{"compound": "MgTa2O6 (magnesium tantalate)", "space_group": "Pbcn, no. 60", "method": "r²SCAN", "shear modulus [GPa]": 86, "modulus of elasticity [GPa]": 222}
{"compound": "KLi3O4Ti", "space_group": "P-1, no. 2", "method": "r2SCAN+rVV10", "shear modulus [GPa]": 42, "modulus of elasticity [GPa]": 104}
{"compound": "BaClInO3Sr", "space_group": "P4/nmm, no. 129", "method": "r2SCAN+rVV10", "shear modulus [GPa]": 43, "modulus of elasticity [GPa]": 110}
{"compound": "LaRhSn", "space_group": "P-62m, no. 189", "method": "r²SCAN", "shear modulus [GPa]": 33, "modulus of elasticity [GPa]": 90}
{"compound": "HgTe5Zn4", "space_group": "I-4, no. 82", "method": "r²SCAN", "shear modulus [GPa]": 23, "modulus of elasticity [GPa]": 58}
{"compound": "GaInTi6", "space_group": "Fm-3m, no. 225", "method": "r²SCAN", "shear modulus [GPa]": 62, "modulus of elasticity [GPa]": 157}
{"compound": "Cd7GdHg7LiSe8Te8", "space_group": "Pm, no. 6", "method": "r2SCAN+rVV10", "shear modulus [GPa]": 12, "modulus of elasticity [GPa]": 33}
{"compound": "Br36HfMg6Pd5", "space_group": "P321, no. 150", "method": "r²SCAN", "shear modulus [GPa]": 8, "modulus of elasticity [GPa]": 20}
{"compound": "Br18Cs6Pb5Tl", "space_group": "P-1, no. 2", "method": "r2SCAN+rVV10", "shear modulus [GPa]": 7, "modulus of elasticity [GPa]": 18}
{"compound": "KOsF6 (potassium hexafluoroosmate(V))", "space_group": "R-3, no. 148", "method": "r2SCAN+rVV10", "shear modulus [GPa]": 15, "modulus of elasticity [GPa]": 38}
{"compound": "CCoTh", "space_group": "P42/mmc, no. 131", "method": "r²SCAN", "shear modulus [GPa]": 44, "modulus of elasticity [GPa]": 120}
{"compound": "B9C2N9", "space_group": "P-6m2, no. 187", "method": "r2SCAN+rVV10", "shear modulus [GPa]": 103, "modulus of elasticity [GPa]": 251}
{"compound": "Bi26InMg32", "space_group": "P-31m, no. 162", "method": "r2SCAN+rVV10", "shear modulus [GPa]": 17, "modulus of elasticity [GPa]": 45}
{"compound": "AcClO4W", "space_group": "P21/c, no. 14", "method": "r²SCAN", "shear modulus [GPa]": 29, "modulus of elasticity [GPa]": 77}
{"compound": "RaTe (radium telluride)", "space_group": "P63/mmc, no. 194", "method": "r2SCAN+rVV10", "shear modulus [GPa]": 15, "modulus of elasticity [GPa]": 39}
{"compound": "Cu(NO3)2 (cupric nitrate)", "space_group": "I41/a, no. 88", "method": "r2SCAN+U+rVV10", "shear modulus [GPa]": 4, "modulus of elasticity [GPa]": 10}